ωB97M-V//PBE0-D3(BJ) predicts that gaseous RuHCl2 has a ground-state spin multiplicity, M = 2S + 1 of 4. ωB97X-V gives the product adduct in the gas-phase ligand-exchange reaction of MoCl$_{5}$ with AlH$_{3}$ to give MoHCl$_{4}$ and AlH$_{2}$Cl (doublet spin state) an overall charge on the first reactant's atoms by Hirshfeld (stockholder) partitioning of -0.15 e and a net spin population on the first reactant fragment of 1.00.